compound; space group; system; functional; remark; result
alpha-quartz silica; -; Na interstitial adjacent to a substitutional C impurity at the Si site (Na_i–C_Si), charge +1, atom: O with 1 C at 1.42 Å, 1 Si at 1.67 Å and 1 Na at 2.25 Å, 1.4 Å from the defect; DFT (r2SCAN); -; "ground-state Bader charge of O -1.40 e; change in O Bader charge relative to the perfect crystal 0.23 e"
bare RuAl(110); -; O atom (bonded to Mo, and to Al and 2 Ru of the surface) of intact adsorbed MoOCl4, coverage 1.00 per nm²; r2SCAN on r2SCAN+rVV10 geometries; at best metastable, as a reacted form is lower; "ground-state Bader charge of O -1.18 e; final-state Bader charge of O, including the core-hole charge -0.80 e; adsorbate Bader electron gain in the core-hole state (overstates charge transfer) 0.75"
hydroxylated α-Al2O3(0001) termination with 15.3 μ-OH/nm²; -; O atom (bonded to H and C) of intact adsorbed CF3COOH, at a coverage of 0.73/nm²; r2SCAN on r2SCAN+rVV10 geometries; partly dissociated, with a bond stretched by over 18%; "ground-state Bader charge of O -1.24 e; final-state Bader charge of O, including the core-hole charge -0.70 e; adsorbate Bader electron gain in the core-hole state (overstates charge transfer) 0.13"
H–Si(110) (one Si–H bond per top-layer atom); -; "O atom (in Cl2HMoO2; bonded to Mo, and to Si of the surface) of reacted MoO2Cl2 (turned into Cl2HMoO2 (with H from the slab, on Si)), at a coverage of 0.80/nm²"; r2SCAN on r2SCAN+rVV10 geometries; "other products may be lower; less sure, as electrons probably drifted into a level that the hole pulls down"; "final-state Bader charge of O, including the core-hole charge -0.83 e; adsorbate Bader electron gain in the core-hole state (overstates charge transfer) 0.20"
β-gallium oxide; C2/m; H interstitial adjacent to a substitutional Zn impurity at the Ga site (H_i–Zn_Ga), charge 0, on the Ga site with 4 O at 1.84 to 1.87 Å, atom: O with 2 Ga at 1.81 to 1.88 Å and 1 Zn at 1.91 Å, 1.9 Å from the defect; DFT (r2SCAN); -; "ground-state Bader charge of O -1.29 e; change in O Bader charge relative to the perfect crystal 0.01 e"
HfZrO4; Pc; interstitial N, polar orthorhombic phase, Hf and Zr in alternate (001) planes, charge +3; DFT (r2SCAN); -; "average Bader charge of 3 O atoms 1.4 Å from the defect center -0.86 e; Bader charge on a single Hf atom at 2.3 Å from the defect centre 2.64 e; Bader charge on a single Hf atom at 2.4 Å from the defect centre 2.60 e; average Bader charge of 2 O atoms 2.5 Å from the defect center -1.33 e; Bader charge on a single O atom at 2.9 Å from the defect centre -1.31 e; Bader charge on a single Zr atom at 2.9 Å from the defect centre 2.68 e"
non-crystalline HfO2 carrying 6.7 OH per nm² of surface; -; "surface O atom (bonded to 3 Hf; 3.9 Å below the adsorbate-free surface's top heavy atom) beside intact adsorbed Sn(NMe2)4, at a coverage of 0.84/nm²"; r2SCAN on r2SCAN+rVV10 geometries; "one small patch, and a learned potential made the glass; at best metastable, as a reacted form is lower; a bond of the surface opens"; "ground-state Bader charge of O -1.27 e; final-state Bader charge of O, including the core-hole charge -0.78 e"
InGaZnO4; P2/m; Hf on Ga's site, Ga and Zn ordered in rows, charge +1, atom: O with 1 Ga at 1.90 Å, 1 Hf at 1.99 Å and 2 Zn at 2.01 to 2.44 Å, 2.0 Å from the defect; DFT (r2SCAN); -; "ground-state Bader charge of O -1.30 e; change in O Bader charge relative to the perfect crystal 0.00 e"